Calculated properties

| formula | case | functional | remark | result |
|---|---|---|---|---|
| bare (100)-oriented silicon surface with asymmetric dimers in a primitive (2×2) pattern | surface Si atom (bonded to 3 Si, and to Mg of the adsorbate; level with the adsorbate-free surface's top heavy atom; one of 2 alike) beside intact adsorbed MgCp2, coverage 0.85 per nm² | r2SCAN+rVV10 | partly dissociated, with a bond stretched by over 18% | d_min(Si–Si) 2.38 Å; Si-Si bond length (max) 2.44 Å; Si(surface)-Mg(adsorbate) bond distance 2.72 Å |
| pristine (001) facet of C54-type TiSi2 | surface Si atom (bonded to 2 Si and 3 Ti, and to N of the adsorbate; level with the adsorbate-free surface's top heavy atom; one of 2 alike) beside intact adsorbed N2O, coverage 0.64 per nm² | r2SCAN+rVV10 | the thin slab distorts; the surface is metastable, as it has a lower form; at best metastable, as a reacted form is lower | d_min(Si–Si) 2.49 Å; Si-Si bond length (max) 2.59 Å; shortest Si–Ti bond length 2.52 Å; length of the longest silicon–titanium bond 2.84 Å; Si(surface)-N(adsorbate) bond distance 1.77 Å |